First-principles data

[r2SCAN+rVV10] 2×1 reconstruction of the clean Ge(001) surface, reaction Ge2H6(g) → GeH3* + GeH3* (dissociative adsorption; the two halves go to facing atoms of two dimer rows) at whichever two nearby dimer atoms give the lowest path (bare Ge and bare Ge), 2.56 nm² cell: Ge-Ge distance at the transition state (a bond that the reaction forms, shorter of two) = 2.67 Å, Ge-Ge distance at the transition state (a bond that the reaction forms, longer of two) = 3.01 Å, TS bond length of the Ge–Ge bond that is cleaved = 2.74 angstrom, lower bound on the magnitude of the imaginary frequency at the transition state = 99 1/cm